crystal; symmetry; method; remark; ΔH_mix relative to RhAl (Pm-3m) and PtAl (Pm-3m) [meV atom⁻¹]
RhPtAl2; P4/mmm; PBEsol; doubtful: the cell and its end members may not have kept one structure; -8.414